DFT results

* L10 NiPd (space group P4/mmm, No. 123): PBE (remark: doubtful: it includes the strain energy of another functional's geometry) alloy formation energy referenced to the Fm-3m phases of nickel and palladium 34.44 meV/atom